Calculated properties

At the r2SCAN level, a v_O-Zn_Ga pair in beta-Ga2O3 (charge state +1, O site with 3 Ga neighbours at 1.84–1.94 Å and Ga site with 4 O neighbours at 1.84–1.87 Å) shows an atoms-in-molecules (AIM) charge of one oxygen atom 3.6 Å from the defect's center of -1.30 e, an atoms-in-molecules (AIM) charge of one oxygen atom 3.7 Å from the defect's center of -1.30 e, an atoms-in-molecules (AIM) charge of one oxygen atom 3.8 Å from the defect's center of -1.30 e, a mean Bader charge on 2 O atoms at 3.9 Å from the defect centre of -1.31 e, an atoms-in-molecules (AIM) charge of one oxygen atom 4.0 Å from the defect's center of -1.30 e and an atoms-in-molecules (AIM) charge of one gallium atom 4.2 Å from the defect's center of 1.90 e.